Computed values

| crystal | symmetry | system | functional | remark | result |
|---|---|---|---|---|---|
| lead zirconate titanate 50/50 | R3m | substitutional Rh impurity at the Ti site (Rh_Ti) | r²SCAN with HSE06 band edges | such peaks were too low in GaN | peak emission energy E_em for electron capture at charge 0 (if radiative) 2.03 eV |
| (101) surface of α-cristobalite SiO2 with 4.9 Q³ silanols/nm² | - | band of the Si-O stretch of OH bonded to Si (mixed with the bend of OH bonded to Si; motion of the slab's own bonds; the higher in wavenumber of 2 such; one mode per cell) at the reacting site before the step O-MoOCl3* + H2S → O-MoOCl2(SH)* + HCl (earlier: MoOCl4 binds at O-H and loses Cl as HCl), simulation cell of 1.6 nm² | DFT (PBEsol) | - | mean bond length ⟨r⟩ of the stretching bonds 1.643 Å |